Crystal & Case & Theory & Remark & Result \\
\hline
SiO$_{2}$/Si(001) interface & Si dangling bond (backed by three Si, a model of the Pb1 centre) with added CH3 (charge 0; 0.5 Å into the amorphous SiO2 from the interface; nearest its centre are C at 0.1 Å, H at 1.1 Å and H at 1.1 Å) in a stack & PBEsol on HSE06 geometries & atoms' shifts narrowly missed their lab check; one small model of the interface & initial-state Si 2p binding energy shift due to the defect, for a single atom 4.0 Å from the defect centre 0.03 eV; initial-state O 1s binding energy shift due to the defect, for a single atom 4.0 Å from the defect centre 0.02 eV; initial-state Si 2p binding energy shift due to the defect, for a single atom 4.3 Å from the defect centre 0.05 eV; initial-state Si 2p binding energy shift due to the defect, for a single atom 4.5 Å from the defect centre 0.03 eV; mean initial-state O 1s core-electron binding energy shift (ΔCEBE) induced by the defect on 2 atoms lying 4.6 Å from its centre -0.03 eV \\
Si$_{4}$O$_{5}$N$_{2}$/Si(001) interface & N vacancy (charge 0; spin moment 1 μB; 1.6 Å into the amorphous Si4O5N2 from the interface; nearest its centre are Si at 1.4 Å, Si at 1.6 Å and O at 2.2 Å) in a stack & PBEsol on HSE06 geometries & atoms' shifts narrowly missed their lab check; one small model of the interface; the carrier is trapped on other atoms nearby & initial-state Si 2p binding energy shift due to the defect, for a single atom 3.1 Å from the defect centre 0.11 eV; initial-state N 1s binding energy shift due to the defect, for a single atom 3.1 Å from the defect centre -0.21 eV; initial-state Si 2p binding energy shift due to the defect, for a single atom 3.6 Å from the defect centre 0.19 eV \\